triclinic CrCoSr2O8 (P-1) / DFT (r2SCAN) / calculated direct band gap: 0.10 eV
triclinic Mo2TaRuSc17O36 (P1) / DFT (r2SCAN) (remark: the magnetic order is undecided) / maximum magnetic moment on an individual atom: 1.17 Bohr magnetons / net magnetization: 0.04 T / magnetic energy difference ΔE = E_other − EFM (lowest-energy other order): 0.0 meV per magnetic atom
Sc3ON2 (Immm) / DFT (r2SCAN) / ρ_calc: 4.42 g/cm3 / signed distance to the hull of all other phases (positive above): -4 meV/atom / cohesive energy (E_coh): 6.69 eV per atom / DOS(EF): 0.20 per eV per atom
rhombohedral WHf15Zn16O48 (R3) / hybrid DFT (HSE06) / volume: 11.6 Å³ per atom
cubic Cu3La3As4 (I-43d) / hybrid DFT (HSE06) / calculated direct band gap: 0.90 eV / bandgap calculated with spin–orbit coupling (SOC): 0.83 eV
cubic Th26N27 (Fm-3m) / DFT (r2SCAN) / magnetization M: 0.00 μB/atom
tetragonal MoNb5Sb2 (P4_2/nnm) / DFT (r2SCAN) / volume: 18.0 Å³ per atom
monoclinic HgGeSe (P2_1/m), (100)-oriented surface / r²SCAN+rVV10 / surface energy γ: 0.37 J/m²
orthorhombic Sn2RhMg (Pnma) / DFT (r2SCAN) / bulk modulus B0: 91 GPa
triclinic Ag32N15S8O16F (P1) / r²SCANh / magnetization M: 0.00 μB/atom
Mn3Pd2 (C2/m) / r²SCAN+rVV10 / ρ_calc: 8.65 g/cm3 / signed distance to the hull of all other phases (positive above): 28 meV/atom / cohesive energy (E_coh): 4.26 eV per atom / DOS(EF): 0.41 per eV per atom
V8GeSi8As7 (P4mm), (001) surface / DFT (r2SCAN) / surface energy γ: 1.07 J/m²